Sc3InO6 [Ibca] | hybrid DFT (HSE06) | calculated direct gap Eg^dir 5.01 eV | mass per unit volume 4.71 g cm⁻³
Pt₃₃Te₃₁ [R3m], (0001) surface, slab: large | the study of adsorption in BEEF-vdW (on RPBE's structures) | BEEF-vdW ensemble standard deviation of the OH adsorption energy 0.20 eV | BEEF-vdW ensemble standard deviation of the OOH adsorption energy 0.38 eV | BEEF-vdW ensemble uncertainty in the adsorption energy difference between OH and OOH 0.20 eV
Cd(ClO₄)₂ [Pa3̄] | a search for surface states (r2SCAN) (remark: may differ on a face or cut of like energy) | calculated surface electronic gap from a semilocal exchange-correlation functional 3.43 eV
yttrium metaborate [Pbcn] | DFT (r2SCAN) | total magnetic moment per atom 0.00 Bohr magnetons per atom